compound; symmetry; theory; Fermi-level density of states [per eV per atom]
Ti5Mn4Ag; P4/mmm; r2SCAN meta-GGA; 0.74
MgPd6P; R-3; r2SCAN meta-GGA; 0.45
Sr5Al5Sb; P-6m2; r2SCAN meta-GGA; 0.088
orthorhombic dichromium boride; -; r2SCAN meta-GGA; 0.45